Computed values

[DFT (r2SCAN)] Si3N4 (space group P63/m), β-Si3N4-type structure, in biaxial tension in (10-10), equal strains in the plane, free along its normal: volume change (at 12% biaxial strain) = 14.8 %, volume change (at 13% biaxial strain) = 15.8 %, volume change (at 13.5% biaxial strain) = 15.8 %
[HSE06 on r²SCAN geometries] InAs (space group No. 216), 1/2[1-10](111) slip, shuffle set, p = 10×10²⁰ cm⁻³ (remark: not checked against measurements; the cell has little or no gap): unstable stacking fault energy (also relaxed sideways) = 786 mJ/m²
[RPBE-D3//r²SCAN+rVV10] N2O/Si0.5Ge0.5(100) adsorption system, clean p(2×2) substrate with buckled dimers, coverage 0.82 per nm², reacted: split into N2 (unbound) and O (on Si), 1 N-O bond opened (remark: the same calculation in r2SCAN+rVV10 missed its lab check; one random arrangement of the alloy; other products may be lower): reactive adsorption energy from the gas (negative if exothermic) = -3.78 eV
[DFT (r2SCAN)] amorphous InGaZnO_x (In/Ga/Zn molar ratio 5/1/3), O atom (bonded to 2 In and 1 Ga; 2.86 Å from the defect) at interstitial H (charge +1; as a hydroxyl; nearest metals Zn at 2.4 Å, In at 2.6 Å, Ga at 2.6 Å, In at 2.8 Å and In at 3.1 Å) (remark: such values missed their lab check; a learned potential made the glass): quadrupole coupling C_Q of ¹⁷O = 5.27 MHz, field-gradient asymmetry η = 0.34
[DFT (r2SCAN)] ferroelectric LiTaO3 (space group R3c), interstitial F (remark: the guest may have taken a host atom's site): distance from the F atom to its nearest neighbour, Li (charge +3) = 2.05 Å, distance from the F atom to its nearest neighbour, Li (charge +2) = 2.06 Å, distance from the F atom to its nearest neighbour, Li (charge +1) = 2.04 Å
[r²SCAN+rVV10//rev-vdW-DF2] reaction Mo((CH3)3CN)* → Mo* + (CH3)3CN* on Mo(110) precovered with 10.7 O per nm², cell cross-section 1.12 nm^2 (remark: the same calculation in rev-vdW-DF2 missed its lab check on clean surfaces' barriers; the layer has a lower arrangement that the search missed; the layer rearranges into a higher form than its reference, and a lower one may exist; no saddle, and the path may rise further): energy of the proposed path's top above the separately adsorbed products = 0.73 eV
[DFT (r2SCAN)] single interstitial Y atom in a-Si3N4, ensemble mean over amorphous models, lowest-energy site in each (remark: not checked against measurements; a learned potential made the glass; the guest binds to a flaw of the glass in some cells): transition level above valence band (+3/+1) = 0.83 eV
[HSE06 on r²SCAN+rVV10 geometries] antipolar orthorhombic (Pbca) ZrO2 with Sn on 37.5% of the cation sites, stress-free, one quasi-random Zr20Sn12O64 cell (remark: not checked against measurements; the monoclinic phase is strongly distorted): energy relative to the monoclinic phase = 105.3 meV per formula unit